First-principles data

- tetragonal FeKOF$_2$ in P4/mmm: GGA-PBE formation energy from the elements -2.08 eV per atom